First-principles data

surface-bound CH3C(CH2)(CH3)N on silicon-terminated Mo3Si(110) | r²SCAN+rVV10//rev-vdW-DF2 (remark: the same calculation in rev-vdW-DF2 missed its lab check) | formation energy w.r.t. CH4(g) + NH3(g) + H2(g): 2.62 eV
F_i defect in amorphous In-Ga-Zn oxide, cation ratio In:Ga:Zn = 5:1:6, site of a threefold-coordinated fluoride anion at charge -1, F–Zn distances of 1.95, 2.10 and 2.32 Å, Fermi energy at the conduction band edge, with respect to ½F2 | HSE06 (relaxed in HSE06) (remark: a learned potential made the glass; not checked against measurements; one site in one model) | formation energy in charge state -1: -2.95 eV
Si(CH3)2(N(C(CH3)(NCH3))(CH3)) adsorbed on the (111) surface of iridium | optB88-vdW//rev-vdW-DF2 (remark: the same calculation in rev-vdW-DF2 missed its lab check) | formation energy relative to CH4(g), NH3(g), SiH4(g) and H2(g): 1.54 eV
CH2C(CH2)C(CH)CH adsorbed on Ru/Si-terminated CsCl-type RuSi(110) | optB88-vdW//rev-vdW-DF2 (remark: the same calculation in rev-vdW-DF2 missed its lab check; the surface itself rearranges) | E_form using CH4 gas and H2 gas as references: 6.88 eV
atomic Cu adsorbed on Al-terminated θ-CuAl2(001) precovered with 6.8 CH3 per nm², in-plane cell area 1.46 nm² | optB88-vdW//rev-vdW-DF2 (remark: the same calculation in rev-vdW-DF2 missed its lab check on clean surfaces; the surface itself rearranges; the layer rearranges into a higher form than its reference, and a lower one may exist; an adsorbed atom has sunk below the surface) | E_form relative to bulk Cu: -0.01 eV | change in adsorption energy relative to the clean surface (positive = weaker binding): -0.37 eV
surface-bound Al(C2H5)Br on aluminum-terminated Al3Ta(110) | optB88-vdW//rev-vdW-DF2 (remark: the same calculation in rev-vdW-DF2 missed its lab check) | energy of formation from Al(s), HBr(g), CH4(g) and H2(g): -0.94 eV
cyclo[CH(Si)CHCHCHCH] adsorbed on Si/Ti-terminated Ti5Si3(0001) | r²SCAN+rVV10//rev-vdW-DF2 (remark: the same calculation in rev-vdW-DF2 missed its lab check; run without spin, with rev-vdW-DF2's change with spin added; the program warned about an electronic state; some starts fell apart, so it may be short-lived) | formation energy w.r.t. SiH4(g) + CH4(g) + H2(g): 5.23 eV
adsorbed Si2 on Co/Si-terminated CoSi(100) | rev-vdW-DF2 (remark: this method missed its lab check) | E_form using SiH4 gas and H2 gas as references: -0.93 eV
adsorbed Ta(CH3) on ε-TaN(10-11) (N termination) | rev-vdW-DF2 (remark: this method missed its lab check) | formation energy E_f with respect to solid tantalum and gaseous CH4 and H2: 0.87 eV
Ru(CH3NC(CH2)NCH3) on the Ru(10-11) surface | RPBE//rev-vdW-DF2 (remark: the same calculation in rev-vdW-DF2 missed its lab check) | energy of formation from Ru(s), CH4(g), NH3(g) and H2(g): 5.89 eV
F_i defect in amorphous In-Ga-Zn oxide, cation ratio In:Ga:Zn = 1:3:2, mean across sites, E_F at CBM, reservoir ½F2 | r2SCAN (remark: a learned potential made the glass; not checked against measurements) | formation energy in charge state -1: -3.41 eV
adsorbed CH3CH2CHC on Co/Si-terminated CoSi2(110) | RPBE//rev-vdW-DF2 (remark: the same calculation in rev-vdW-DF2 missed its lab check) | E_form using CH4 gas and H2 gas as references: 4.29 eV
Si-terminated TiSi(210) (lattice constants b < c < a) with adsorbed CCHC | rev-vdW-DF2 (remark: this method missed its lab check) | E_form using CH4 gas and H2 gas as references: 4.06 eV
interstitial F in amorphous In-Ga oxide (In:Ga = 3:1), at a site where it rests at charge -1 as a fluoride ion, with F bonded to Ga at 2.02 Å, In at 2.39 Å, In at 2.44 Å, Fermi level at the conduction band minimum, against ½F2 | r2SCAN (remark: a learned potential made the glass; not checked against measurements; one site in one model) | formation energy in charge state -1: -2.52 eV
N on O's site in amorphous In-Zn oxide (In:Zn = 1:3), at an O site originally bonded to Zn at 1.92 Å, Zn at 2.15 Å, In at 2.17 Å, In at 2.43 Å, Fermi level at the conduction band minimum, against ½N2 and ½O2 | r2SCAN (remark: a learned potential made the glass; not checked against measurements, and a related check on crystals missed; a single hole may be bound too weakly; one site in one model; includes a lasting rearrangement of the glass) | formation energy in charge state 0: 4.61 eV
F_i defect in amorphous In-Ga-Zn oxide, cation ratio In:Ga:Zn = 10:1:1, site of a threefold-coordinated fluoride anion at charge -1, F–In distances of 2.16, 2.33 and 2.52 Å, Fermi energy at the conduction band edge, with respect to ½F2 | r2SCAN (remark: a learned potential made the glass; not checked against measurements; one site in one model) | formation energy in charge state -1: -2.97 eV
CH2CHCH2O on the (111) surface of rhodium | RPBE//rev-vdW-DF2 (remark: the same calculation in rev-vdW-DF2 missed its lab check) | formation energy w.r.t. CH4(g) + H2O(g) + H2(g): 4.25 eV
single N-for-O substitution in an amorphous InGaZnO4 model obtained by cooling at 270 K ps⁻¹, O site with Zn–O = 1.93 Å and In–O = 2.06, 2.13 Å before defect formation, E_F = E_CBM, chemical potentials from ½N2 and ½O2 | HSE06 (remark: a learned potential made the glass; not checked against measurements, and a related check on crystals missed; one site in one model; includes a lasting rearrangement of the glass) | formation energy in charge state +1: 5.57 eV
CHOH on the (110) surface of tungsten | r²SCAN+rVV10//rev-vdW-DF2 (remark: the same calculation in rev-vdW-DF2 missed its lab check; some starts fell apart, so it may be short-lived) | formation energy w.r.t. CH4(g) + H2O(g) + H2(g): 0.79 eV
Al(CH3)2BrCl adsorbed on Al-terminated Al3Ti(110) | optB88-vdW//rev-vdW-DF2 (remark: the same calculation in rev-vdW-DF2 missed its lab check) | E_f [Al(s)/HBr(g)/CH4(g)/HCl(g)/H2(g) references]: -2.89 eV
atomic Co adsorbed on Al/Co-terminated CoAl(110) | optB88-vdW//rev-vdW-DF2 (remark: the same calculation in rev-vdW-DF2 missed its lab check; the program warned about an electronic state) | E_form relative to bulk Co: 0.91 eV
Si(CH3)2(N(C(CH3)(NCH3))(CH3)) adsorbed on the (111) surface of copper | rev-vdW-DF2 (remark: this method missed its lab check) | formation energy relative to CH4(g), NH3(g), SiH4(g) and H2(g): 3.40 eV
cyclo-C(CH2CH3)(O)CHCHCHCHCH adsorbed on Mo(321) | RPBE//rev-vdW-DF2 (remark: the same calculation in rev-vdW-DF2 missed its lab check) | formation energy w.r.t. CH4(g) + H2O(g) + H2(g): 7.71 eV
adsorbed CHCHCHCHCHC on N/Ti-terminated TiN(100) | rev-vdW-DF2 (remark: this method missed its lab check) | E_form using CH4 gas and H2 gas as references: 8.49 eV
CHCHCH on Ni/Si-terminated NiSi(111) with 13.0 preadsorbed Si atoms per nm², in-plane cell area 1.16 nm² | r²SCAN+rVV10//rev-vdW-DF2 (remark: the same calculation in rev-vdW-DF2 missed its lab check on clean surfaces) | E_form using CH4 gas and H2 gas as references: 3.10 eV | change in adsorption energy relative to the clean surface (positive = weaker binding): 0.48 eV
SiHCl2 adsorbed on Si-terminated tetragonal MoSi2(112) precovered with 4.0 N(CH3)2 per nm², in-plane cell area 1.24 nm² | RPBE//rev-vdW-DF2 (remark: the same calculation in rev-vdW-DF2 missed its lab check on clean surfaces) | formation energy w.r.t. HCl(g) + SiH4(g) + H2(g): -0.21 eV
interstitial F in amorphous Ga-Zn-O with an Ga/Zn atomic ratio of 1/2, site occupied as fluoride at defect charge -1, F lying 1.95 Å from one Ga and 2.09 and 2.41 Å from two Zn cations, electron chemical potential at the CBM, ½F2 reference state | HSE06 (remark: a learned potential made the glass; not checked against measurements; one site in one model) | formation energy in charge state -1: -3.71 eV
N_O defect in a-In-Ga-Zn-O with a cation ratio of In:Ga:Zn = 4:1:1, O site with Ga–O = 1.82 Å and In–O = 2.11, 2.17 Å before defect formation, E_F = E_CBM, chemical potentials from ½N2 and ½O2 | HSE06 (remark: a learned potential made the glass; not checked against measurements, and a related check on crystals missed; one site in one model) | formation energy in charge state +1: 5.59 eV | formation energy in charge state -1: 4.45 eV
a vacancy of Ti in amorphous Ti47N33O20, mean over sites | r2SCAN (remark: not checked against measurements; a learned potential made the glass; sites were chosen for an easy hop of the host's atom) | energy of formation with respect to bulk Ti: 2.36 eV
amorphous gallium zinc oxide (2:1 Ga:Zn) with one O replaced by N, at an O site with original Ga–O bond lengths of 1.85, 1.90 and 1.90 Å, E_F at the CBM, referenced to ½N2 and ½O2 | r2SCAN (remark: a learned potential made the glass; not checked against measurements, and a related check on crystals missed; a single hole may be bound too weakly; one site in one model) | formation energy in charge state 0: 4.32 eV
F on O's site in amorphous In-Ga-Zn oxide (In:Ga:Zn = 1:4:1), mean over sites, Fermi level at the conduction band minimum, against ½F2 and ½O2 | DD-PBE0 (remark: a learned potential made the glass; not checked against measurements) | formation energy in charge state +1: 0.08 eV
interstitial Cl in amorphous In-Zn-O with an In/Zn atomic ratio of 2/1, at a site where it rests at charge -1 as a chloride ion, with Cl bonded to Zn at 2.38 Å, Zn at 2.39 Å, In at 2.67 Å, Fermi level at the conduction band minimum, against ½Cl2 | HSE06 (remark: a learned potential made the glass; not checked against measurements; one site in one model; includes a lasting rearrangement of the glass) | formation energy in charge state -1: -0.01 eV